{"compound": "NbNi5Zn2", "space_group": "I4/mmm", "method": "DFT-r2SCAN", "resistivity times mean free path along worst axis [×10⁻¹⁶ Ω m²]": 31.7}
{"compound": "LiH2PO3", "space_group": "Pna21", "method": "DFT-r2SCAN", "electrons per atom (filled shells, H 1s)": 0.7, "band centre from the valence band top (filled shells, H 1s) [eV]": -4.28, "electrons per atom (filled shells, P 3p)": 1.5, "band centre from the valence band top (filled shells, P 3p) [eV]": -4.74, "electrons per atom (filled shells, O 2p)": 5.1, "band centre from the valence band top (filled shells, O 2p) [eV]": -2.25}